Calculated properties

compound; space group; system; functional; remark; result
tetragonal AgCuNaPS4; I-4; -; r2SCAN; -; "longitudinal speed of sound in a polycrystal 4.560 km/s; transverse speed of sound in a polycrystal 2.106 km/s; elastic Debye temperature 257.8 K"
(100) tetragonal AgMgBa surface; P4/nmm; 4.7 Å thin film; r2SCAN; -; computed band gap 0.00 eV
monoclinic Ta2TiGe3Si3; C2; -; PBEsol; -; density of states within about 0.2 eV of the Fermi level 0.250 states/eV per atom
rhombohedral Co5Rh2; R-3m; point defect Ir(Co) (site 1 of 3), 5% Ir doping; MVS; -; "density of states within about 0.4 eV of the Fermi level 0.988 states/eV per atom; spin polarisation near the Fermi level -62.41 %; net spin moment of the cell 41.69 μB; largest spin moment on one atom 2.021 μB"
hexagonal Ga2NiSc6; P-62m; point defect V(Sc)^{0} (13-fold site), supercell size: 27 atoms; r2SCAN; -; "mean outward shift of the defect site's first shell of neighbours 0.002 Å; largest shift of a host atom 0.274 Å"
(010) monoclinic ordered Ga0.4Al0.6As surface; Cm; 6.0 Å thin film; PBEsol; -; electron affinity 5.04 eV
trigonal CoIr2Ru3; P-3m1; -; SevenNet-l3i5 (machine-learned potential); -; bulk modulus 234 GPa
orthorhombic Ir6Hf3ScY2; Immm; -; LDA; doubtful: it includes the strain energy of another functional's geometry; energy of formation -0.86 eV/atom
monoclinic ScOI; C2/m; atomically thin sheet, 1 ML; LAK; -; ionization energy 5.98 eV
(10-11) rhombohedral Sn5Pt2 surface; R-3m; 11.7 Å thin film; OFR2; -; density of states within about 0.2 eV of the Fermi level 0.444 states/eV per atom
(101) tetragonal Al3NiMn2 surface; P4/mmm; 8.0 Å thin film; optB86b-vdW; -; net moment 0.91 μB/atom
monoclinic SnTaS4; P21/m; vanadium atom occupying a tantalum lattice site, sublattice concentration 1/4; r2SCAN; -; "density of states within about 0.4 eV of the Fermi level 0.204 states/eV per atom; spin polarisation near the Fermi level -0.39 %; net spin moment of the cell 1.946 μB; largest spin moment on one atom 1.953 μB"
trigonal HgSnS2; P3m1; point defect Br(S) (site 1 of 2), sublattice concentration 1/18; r2SCAN; -; "computed widest gap near the Fermi level 0.254 eV; computed gap between filled and empty levels 0.000 eV"
tetragonal GaCuMg2Se4; I-42m; point defect As(Se), sublattice concentration 1/20; optPBE-vdW; -; "net spin moment of the cell 0.960 μB; largest spin moment on one atom 0.191 μB"
(10-11) trigonal Ti2Al2BaO8 surface; P-3; 12.3 Å thin film; HSE06; -; "mean distance to the nearest neighbour 1.802 Å; distance between the film's outermost nuclei 11.35 Å; shortest distance between two atoms 1.666 Å"
hexagonal Ag5Se; P-62m; -; PBEsol; -; volume 17.3 Å³/atom
orthorhombic Cu2Y2Mg3; Cmmm; -; rMS-RPBEl; -; volume 22.9 Å³/atom
tetragonal CuTiHf; I4mm; -; PBEsol; -; energy of formation -0.13 eV/atom
monoclinic CdAg2SiS3Se; Cm; -; r2SCAN; -; energy of formation -0.54 eV/atom
cubic SiN2; Pa-3; point defect Cu(Si), sublattice concentration 1/8; PBEsol; -; substitution energy 5.50 eV
CrAl; Fd-3m; -; MN12-SX; -; "computed widest gap near the Fermi level 0.270 eV; computed gap between filled and empty levels 0.270 eV; largest spin moment on one atom 3.336 μB"
monoclinic AuLaS2; Pc; point defect V(S)^{0} (next to 2 Au), 32-atom simulation cell, with respect to the elemental phases; LDA; doubtful: it includes the strain energy of another functional's geometry; defect formation energy 2.67 eV
SnBr2; P-3m1; sheet, 1 layer; r2SCAN+rVV10; -; cleavage energy 0.18 J/m2
trigonal In3Y9O2; P-3m1; point defect V(O)^{0}, 28-atom simulation cell, with respect to the elemental phases; vdW-DF-cx; doubtful: it includes the strain energy of another functional's geometry; defect formation energy 6.90 eV
(100) tetragonal RuNb2Si2 surface; P4/mbm; 12.1 Å thin film; PBEsol; -; work function 4.37 eV
Ca3Y; P4/nmm; -; GAM; -; density of states within about 0.4 eV of the Fermi level 1.257 states/eV per atom
orthorhombic VTiO4; Pca21; -; HSE06; -; largest spin moment on one atom 0.833 μB
(100) tetragonal InAu3Sb2 surface; I4/mmm; 7.9 Å thin film; HSE06; doubtful; density of states within about 0.2 eV of the Fermi level 0.453 states/eV per atom
monoclinic AuV5; P2/m; -; PET-OMAD-S (machine-learned potential); -; "shear modulus (Hill average) 73.34 GPa; Young's modulus (Hill average) 194.8 GPa; Poisson's ratio (Hill average) 0.328; longitudinal speed of sound in a polycrystal 5.567 km/s; transverse speed of sound in a polycrystal 2.817 km/s; elastic Debye temperature 394.6 K"
tetragonal Pd3VTi4; P4/mmm; -; PBEsol; -; volume 15.0 Å³/atom
LaYCu2O2Te2; P4mm; As substituting for Te (site 1 of 2), 1 in 8; PET-OMAD-S (machine-learned potential); -; substitution energy 0.48 eV
SrGe2As2; -; point defect V(Sr)^{0} in a sheet, supercell size: 35 atoms; HSE06; -; ionization energy 4.95 eV